DFT results

compound; space group; method; result
Mo2VNbSe6Te2; Imm2; r2SCAN+D3(BJ); "density ρ 6.588 g cm⁻³; mean nearest-neighbor separation 2.564 Å; a 3.416 Å; b 26.65 Å; c 5.897 Å; mean separation ⟨d⟩ between niobium and its 6 closest neighbors 2.580 Å"
CuAg3Ge2S6; P1; r2SCAN; "density ρ 4.761 g cm⁻³; mean nearest-neighbor separation 2.292 Å; a 6.742 Å; b 6.818 Å; c 6.861 Å; mean separation ⟨d⟩ between copper and its 4 closest neighbors 2.294 Å"
Hg8Cd2Se3STe6; Pm; r2SCAN; "density ρ 7.265 g cm⁻³; mean nearest-neighbor separation 2.732 Å; a 7.819 Å; b 4.537 Å; c 18.63 Å; lattice parameter β (conventional cell) 97.87 °"
Ag3Pd2Ni3; C2; PBEsol; "density ρ 10.71 g cm⁻³; mean nearest-neighbor separation 2.636 Å; a 5.388 Å; b 10.81 Å; c 4.643 Å; lattice parameter β (conventional cell) 125.3 °"
Hf12Te3S; P1; r2SCAN; "density ρ 12.50 g cm⁻³; mean nearest-neighbor separation 2.785 Å; a 5.472 Å; b 8.300 Å; c 8.334 Å; mean separation ⟨d⟩ between tellurium and its 9 closest neighbors 2.920 Å"
Cu4SiGe; Imma; r2SCAN; "density ρ 7.483 g cm⁻³; mean nearest-neighbor separation 2.406 Å; a 5.177 Å; b 5.177 Å; c 11.75 Å; mean separation ⟨d⟩ between germanium and its 9 closest neighbors 2.541 Å"
VY2AsO8; I-4m2; PBEsol; "density ρ 4.551 g cm⁻³; mean nearest-neighbor separation 1.806 Å; a 7.086 Å; c 6.273 Å; mean separation ⟨d⟩ between vanadium and its 4 closest neighbors 1.710 Å; mean separation ⟨d⟩ between arsenic and its 4 closest neighbors 1.708 Å"
Pd2Ni3Fe3; Cmmm; PBEsol; "density ρ 9.707 g cm⁻³; mean nearest-neighbor separation 2.547 Å; a 7.199 Å; b 7.317 Å; c 3.615 Å; mean separation ⟨d⟩ between palladium and its 12 closest neighbors 2.563 Å"
Ru6W2Si3Ge; I4mm; r2SCAN; "density ρ 11.73 g cm⁻³; mean nearest-neighbor separation 2.536 Å; a 4.079 Å; c 19.23 Å; mean separation ⟨d⟩ between silicon and its 8 closest neighbors 2.509 Å; mean separation ⟨d⟩ between germanium and its 8 closest neighbors 2.529 Å"
Au2AgPd5; Cmmm; r2SCAN; "density ρ 13.58 g cm⁻³; mean nearest-neighbor separation 2.795 Å; a 7.916 Å; b 8.075 Å; c 3.957 Å; mean separation ⟨d⟩ between silver and its 12 closest neighbors 2.825 Å"
La8As3NS3; R-3m; r2SCAN; "density ρ 5.657 g cm⁻³; mean nearest-neighbor separation 2.849 Å; a 8.448 Å; c 20.61 Å; mean separation ⟨d⟩ between arsenic and its 6 closest neighbors 3.007 Å"
ZnZr2HfP; Cmc21; PBEsol; "density ρ 7.993 g cm⁻³; mean nearest-neighbor separation 2.561 Å; a 3.879 Å; b 10.32 Å; c 9.489 Å; mean separation ⟨d⟩ between zirconium and its 4 closest neighbors 2.650 Å"